First-principles data

1. MgEr6Ge2S14 [#143], H interstitial: r²SCAN, against HSE06's band edges (remark: 4f levels left out) depth of the donor charge transition level from the CBM 0.94 eV, deepest defect energy level (above the VBM or below the CBM, whichever is closer) 0.94 eV, acceptor charge transition level referenced to the VBM 2.09 eV, ΔE_form(H_i, q = +1) at the VBM -0.41 eV
2. Zn5Te4Se [P3m1]: r²SCAN+rVV10 V/N 27.0 Å³/atom
3. SnRuBa [#129]: r²SCAN+rVV10 bulk elastic modulus 43 GPa
4. AlLiCs2As2 [#64]: optB86b-vdW ΔE_f -0.70 eV per atom
5. Hf5Y4N10 [#10]: r²SCAN ΔE_f -1.92 eV per atom
6. IrAgO3 [#227]: r²SCAN magnetic moment per atom 0.00 μB/atom
7. CrLu2O6 [#7]: r²SCAN V/N 12.3 Å³/atom
8. ZrPr2S5 [#62]: r²SCAN+rVV10 rigidity modulus 43 GPa, tensile modulus 111 GPa
9. GaCu3Ca4 [#6], (10-1) surface plane: r²SCAN surface formation energy 0.68 J m-2
10. SiAs2O5 [#36], (100) surface plane: r²SCAN valence band maximum below the vacuum level 6.36 eV
11. AlGaTe2 [#36], neutral Al vacancy: r²SCAN+rVV10 total magnetic moment change ΔM upon vacancy formation 0.74 μ_B
12. WLaO4Cl [#14]: r²SCAN V/N 16.9 Å³/atom